Calculated properties

With r2SCAN meta-GGA, we obtain for He bound to the Ni vacancy in Ni2Al3 in P-3m1, #164 (He coordinated by 8 Al and 5 Ni) a net Bader charge of helium of -0.14 e and a Bader atomic volume of helium of 5.4 Å³.
With r2SCAN meta-GGA, we obtain for He bound to the Si vacancy in rhodium monosilicide (RhSi) in Pnma, #62 (He coordinated by 4 Rh) a net Bader charge of helium of -0.07 e and a Bader atomic volume of helium of 5.3 Å³.